Calculated properties

r²SCAN predicts that BaGaAsF in P4/nmm has a bulk modulus of 47 GPa.